Calculated properties

formula  symmetry  case  theory  remark  E_surf [J m-2]
VNi3  Pmmn  (100) surface, 8.1 Å film  PET-OMat-S (machine-learned potential)  -  2.33
Co₆PdNi  P3m1, no. 156  (112̄0) slab, 5.0 Å thick layer  r2SCAN  -  2.22
In₅Se  Cm, no. 8  (010) slab, 5.8 Å thick layer  LDA  doubtful: it includes the strain energy of another functional's geometry  0.50
Cs2PbCl6  P-3m1  (10-10) surface, 12.6 Å film  PBEsol  -  0.10
ordered ScAs₀.₅Sb₀.₅  P4/mmm, no. 123  (110) slab, 16.9 Å thick layer  rMS-RPBEl  doubtful: it includes the strain energy of another functional's geometry  0.47
Ga₂BN₃  Imm2, no. 44  (100) slab, 7.4 Å thick layer  vdW-DF2  doubtful: it includes the strain energy of another functional's geometry  1.37
TaNb₄Ga₃  I4/mcm, no. 140  (101) slab, 11.3 Å thick layer  r2SCAN  -  2.29
Ca₄Sb₂N  I4/mmm, no. 139  (100) slab, 9.5 Å thick layer  r2SCAN  -  0.81
SrAu₂Ga  P6₃/mmc, no. 194  (112̄0) slab, 11.3 Å thick layer  HSE06  doubtful: it includes the strain energy of another functional's geometry  0.77
Au5Ag6Cu  Immm  (001) surface, 6.0 Å film  r2SCAN  -  1.03
Na₂TaVSe₄  P6̄m2, no. 187  (112̄0) slab, 5.2 Å thick layer  r2SCAN+D3(BJ)-ATM  doubtful: it includes the strain energy of another functional's geometry  0.83
LaCuS₂  P3m1, no. 156  (112̄0) slab, 10.1 Å thick layer  r2SCAN  -  0.54
Ga₃P₂As  C2/m, no. 12  (100) slab, 11.8 Å thick layer  LDA  doubtful: it includes the strain energy of another functional's geometry  0.88
Mg6S5Se  C2/m  (010) surface, 11.1 Å film  WC  doubtful: it includes the strain energy of another functional's geometry  1.04
Co₈Au  I4/mmm, no. 139  (001) slab, 5.3 Å thick layer  EAM (force field)  -  1.92
Ni5SnAs2  Immm  (001) surface, 16.7 Å film  MS-PBEl  doubtful: it includes the strain energy of another functional's geometry  1.15
La3Ni4Si2  C2/m  (010) surface, 4.0 Å film  r2SCAN+rVV10  -  1.45
MgZrO3  R-3  (11-20) surface, 8.0 Å film  PBEsol  -  1.57
PtPd2Ge4  R-3m  (11-20) surface, 5.9 Å film  r2SCAN  -  0.97
Na₂PtTe₂  Cmc2₁, no. 36  (010) slab, 11.4 Å thick layer  BEEF-vdW  doubtful: it includes the strain energy of another functional's geometry  0.43
Zr₈Au  I4/mmm, no. 139  (001) slab, 4.2 Å thick layer  HSE06  doubtful: it includes the strain energy of another functional's geometry  1.41
CsAgCl2  P4/nmm  (100) surface, 12.4 Å film  HSEsol  doubtful: it includes the strain energy of another functional's geometry  0.19
MgZr₂Au₃  P4/mmm, no. 123  (110) slab, 8.7 Å thick layer  HSE06  doubtful: it includes the strain energy of another functional's geometry  1.31
Ta₃V₂C₅  C2/m, no. 12  (100) slab, 4.4 Å thick layer  HSE06  doubtful: it includes the strain energy of another functional's geometry  3.74